First-principles data

Co3Cu4 (space group R-3m), +2% biaxial strain in the (0001) plane; DFT-PBEsol; strain perpendicular to the (0001) plane: -1.232 %
SnGe3 (space group P-3m1), (0001) in-plane biaxial strain of -1.6%; DFT-PBEsol; strain perpendicular to the (0001) plane: 0.809 %
HfNb3WC5 (space group R3m), (0001) in-plane biaxial strain of -0.5%; DFT-PBEsol; strain perpendicular to the (0001) plane: 0.361 %
magnesium germanium nitride (space group R3m), (0001) in-plane biaxial strain of +0.75%; DFT-PBEsol; strain perpendicular to the (0001) plane: -0.293 %
NaMoO2 (space group R-3m), +1.2% biaxial strain in the (0001) plane; DFT-PBEsol; strain perpendicular to the (0001) plane: -0.725 %
Y2ScAlO6 (space group P-6m2), -0.5% biaxial strain in the (0001) plane; DFT-PBEsol; strain perpendicular to the (0001) plane: 0.503 %
Zn3InGaO6 (space group R3m), (0001) in-plane biaxial strain of +1.2%; DFT-PBEsol; strain perpendicular to the (0001) plane: -1.088 %
Ta9Co2S6 (space group P-62m), (0001) in-plane biaxial strain of +0.75%; DFT-PBE; strain perpendicular to the (0001) plane: -0.646 %
AlBP2 (space group P3m1), +2% biaxial strain in the (0001) plane; DFT-r2SCAN; strain perpendicular to the (0001) plane: -0.553 %
WSeTe (space group P3m1), (0001) in-plane biaxial strain of -1.2%; rev-vdW-DF2; strain perpendicular to the (0001) plane: 0.574 %
LiNbO3-type lithium metatantalate, (0001) in-plane biaxial strain of -3%; DFT-PBEsol; strain perpendicular to the (0001) plane: 1.966 %
hexagonal lithium iodide, (0001) in-plane biaxial strain of +1.2%; DFT-PBE; strain perpendicular to the (0001) plane: -1.030 %